Zr3BN in R-3 by PBEsol => heat of formation -0.96 eV/atom
BaSr2CaO4 in Cmmm, (001) in-plane biaxial strain of -2.4%, no out-of-plane cell relaxation by PBEsol (remark: without LO-TO splitting) => ω_max(Γ) 450 1/cm
NiAuIn4 in P4/mmm by WC => heat of formation -0.13 eV/atom
beta-molybdenum digermanide in I4/mmm by HSE12 (remark: without LO-TO splitting) => ω_max(Γ) 285 1/cm
Ca2Rh3Pt2B4 in Fmmm by PBEsol => atomic volume 13.8 Å^3/atom
AuPd3In2 in Amm2, in the unit cell of AuAg3In2 by PBEsol => DOS near EF (about ±0.2 eV) 0.441 states/eV per atom, unscreened plasma energy averaged over polarisation directions 5.902 eV, orientation-averaged ρλ product 10.96 10⁻¹⁶ Ω m²
Ca2OS in R-3m by PBEsol+D3(BJ) => me* 0.48 m₀
Al4PAs3 in P-4m2, (001) in-plane biaxial strain of +3%, no out-of-plane cell relaxation by PET-MAD-S 1.6+D3(BJ) (machine-learned potential) => energy relative to the unstrained structure 19.03 meV per atom, ⟨σ∥⟩ (tension positive) 4.366 GPa
CaPtP in P63/mmc by mTASK => DOS near EF (about ±0.2 eV) 0.403 states/eV per atom
SrMgZnGa2 in I-4m2 by r2SCAN => heat of formation -0.39 eV/atom
Hf2PdTe6 in R-3 by PBEsol => bulk modulus B 22 GPa
In3Ga3S3Te2Se in P31m by rVV10 => bulk modulus B 28 GPa
GdSiO in C2/m by r2SCAN (remark: doubtful) => me* 0.32 m₀
K4HClBr2 in P2/m, +1.5% isotropic strain within the (001) plane by PBEsol => lowest Γ-point phonon frequency excluding acoustic modes (imaginary reported as negative) 44.96 1/cm, orientationally averaged electronic relative permittivity εr,∞ 2.601, n∞ (orientational average) 1.613
AgCuCdSiS4 in I-4 by HSE06 => lowest Γ-point phonon frequency excluding acoustic modes (imaginary reported as negative) 50.42 1/cm
TiRhAs in F-43m by r2SCAN (remark: without LO-TO splitting) => ω_max(Γ) 255 1/cm